DFT results

PBE run on Na2BiSbS3Se (Imm2), 1 + 1 superlattice finished: average distance d_avg from Sb to the 6 nearest atoms = 2.836 Å